Computed values

monoclinic AgAu5Zn4 (space group C2/m) | optB88-vdW (remark: doubtful: it includes the strain energy of another functional's geometry) | formation energy referenced to the Immm phases of Au3Zn2 and Ag3Zn2: -0.516 meV atom⁻¹